Computed values

r²SCAN+rVV10 run on 4-atom Mn nucleus on a Rh(111) substrate, unreacted with the surface (remark: this method missed its lab check; the slab's magnetism may be an artefact) finished: total energy difference, heaped or upright configuration minus flat-lying configuration = 2.01 eV
GGA-PBEsol run on Sn_4 cluster adsorbed on a freestanding MoS2 monolayer with a top-side S vacancy concentration of 1/16, unreacted with the surface (remark: the same calculation in r2SCAN+rVV10 missed its lab check; the flat form isn't level) finished: total energy difference, heaped or upright configuration minus flat-lying configuration = 0.33 eV
GGA-PBEsol run on a 5-atom Mn cluster on Al(111), unreacted with the surface (remark: the same calculation in r2SCAN+rVV10 missed its lab check; rests on an intact structure that is metastable against reacting with the surface) finished: total energy difference, heaped or upright configuration minus flat-lying configuration = 0.22 eV
rev-vdW-DF2 run on 3-atom Fe cluster on a single sheet of h-BN, unreacted with the surface (remark: the same calculation in r2SCAN+rVV10 missed its lab check) finished: total energy difference, heaped or upright configuration minus flat-lying configuration = 0.17 eV
HSE06+D3(BJ)//r²SCAN+rVV10 run on supported Mg_4 cluster on 1L HfS2 (1T polytype), unreacted with the surface (remark: the same calculation in r2SCAN+rVV10 missed its lab check; the program warned about an electronic state; the flat form isn't level) finished: total energy difference, heaped or upright configuration minus flat-lying configuration = -0.28 eV
r²SCAN+rVV10 run on Cu_6 on Cl-terminated Si(100)-(2×1), one Cl per dimer atom, unreacted with the surface (remark: this method missed its lab check; an atom lies within the surface; a larger cell may hold a lower, longer shape; rests on an intact structure that is metastable against reacting with the surface; the flat form isn't level) finished: total energy difference, heaped or upright configuration minus flat-lying configuration = -0.12 eV
r²SCAN+rVV10 run on Fe_4/O-TiN(111) (full O layer on the next N sites), unreacted with the surface (remark: this method missed its lab check; an idealized termination) finished: total energy difference, heaped or upright configuration minus flat-lying configuration = -0.27 eV
r²SCAN+rVV10 run on palladium cluster (n = 3) on a bare ZrN(100) substrate, unreacted with the surface (remark: this method missed its lab check; the program warned about an electronic state; the flat form isn't level) finished: total energy difference, heaped or upright configuration minus flat-lying configuration = 0.19 eV
HSE06+D3(BJ)//r²SCAN+rVV10 run on iron cluster (n = 6) on a bare MgO(100) substrate, unreacted with the surface (remark: the same calculation in r2SCAN+rVV10 missed its lab check; the flat form isn't level) finished: total energy difference, heaped or upright configuration minus flat-lying configuration = -0.66 eV
GGA-PBEsol run on supported Re_4 cluster on θ-TaN(0001) terminated by a complete NH layer at the next N positions, unreacted with the surface (remark: the same calculation in r2SCAN+rVV10 missed its lab check; a lower flat form between the capping groups may have been missed; rests on an intact structure that is metastable against reacting with the surface; an idealized termination) finished: total energy difference, heaped or upright configuration minus flat-lying configuration = -4.61 eV
RPBE run on 2-atom gold cluster on oxygen-covered W(110) (1/2 monolayer, three-fold hollows, 2×1), unreacted with the surface (remark: the same calculation in r2SCAN+rVV10 missed its lab check) finished: total energy difference, heaped or upright configuration minus flat-lying configuration = 0.82 eV
rev-vdW-DF2 run on Sb_3 on clean Ge(100)-p(2×2) with buckled dimers, unreacted with the surface (remark: the same calculation in r2SCAN+rVV10 missed its lab check) finished: total energy difference, heaped or upright configuration minus flat-lying configuration = 0.46 eV
r²SCAN+rVV10 run on Bi_n cluster (n = 2) on a 4H-SiC(0001) slab with all top Si atoms singly H-terminated, unreacted with the surface (remark: this method missed its lab check) finished: total energy difference, heaped or upright configuration minus flat-lying configuration = 0.06 eV
HSE06+D3(BJ)//r²SCAN+rVV10 run on 2-atom Nb cluster on α-cristobalite SiO2(101) with 4.9 F per 100 Å², unreacted with the surface (remark: the same calculation in r2SCAN+rVV10 missed its lab check; rests on an intact structure that is metastable against reacting with the surface; the flat form isn't level) finished: total energy difference, heaped or upright configuration minus flat-lying configuration = 0.77 eV
GGA-PBEsol run on palladium cluster (n = 4) on a monolayer MoSe2 support, unreacted with the surface (remark: the same calculation in r2SCAN+rVV10 missed its lab check) finished: total energy difference, heaped or upright configuration minus flat-lying configuration = -0.10 eV
rev-vdW-DF2 run on Fe_4 on hydroxylated monoclinic HfO2(-111), terminal OH density 2.3 nm⁻², bridging OH density 2.3 nm⁻², unreacted with the surface (remark: the same calculation in r2SCAN+rVV10 missed its lab check) finished: total energy difference, heaped or upright configuration minus flat-lying configuration = -0.43 eV
GGA-PBEsol run on rhenium cluster (n = 3) on a monolayer WS2 support, unreacted with the surface (remark: the same calculation in r2SCAN+rVV10 missed its lab check; rests on an intact structure that is metastable against reacting with the surface) finished: total energy difference, heaped or upright configuration minus flat-lying configuration = -1.66 eV
r²SCAN+rVV10 run on aluminum cluster (n = 4) on a bare TaC(100) substrate, unreacted with the surface (remark: this method missed its lab check) finished: total energy difference, heaped or upright configuration minus flat-lying configuration = 1.14 eV
r²SCAN+rVV10 run on a 2-atom Zn cluster on bare InP(110), unreacted with the surface (remark: this method missed its lab check) finished: total energy difference, heaped or upright configuration minus flat-lying configuration = 0.55 eV
rev-vdW-DF2 run on indium cluster (n = 5) on a monolayer MoTe2 support, unreacted with the surface (remark: the same calculation in r2SCAN+rVV10 missed its lab check) finished: total energy difference, heaped or upright configuration minus flat-lying configuration = 0.09 eV
r²SCAN+rVV10 run on a 4-atom Re cluster on bare β-Si3N4(0001), unreacted with the surface (remark: this method missed its lab check; the surface is metastable, as it has a lower form; the flat form isn't level) finished: total energy difference, heaped or upright configuration minus flat-lying configuration = -0.94 eV
RPBE run on gold cluster (n = 4) on a bare NiAl(110) substrate, unreacted with the surface (remark: the same calculation in r2SCAN+rVV10 missed its lab check; a larger cell may hold a lower, longer shape) finished: total energy difference, heaped or upright configuration minus flat-lying configuration = 0.21 eV
RPBE run on a 6-atom Nb cluster on bare TiC(100), unreacted with the surface (remark: the same calculation in r2SCAN+rVV10 missed its lab check) finished: total energy difference, heaped or upright configuration minus flat-lying configuration = 0.99 eV
GGA-PBEsol run on 4-atom Mg cluster on bare W-terminated WC(0001), unreacted with the surface (remark: the same calculation in r2SCAN+rVV10 missed its lab check) finished: total energy difference, heaped or upright configuration minus flat-lying configuration = 1.13 eV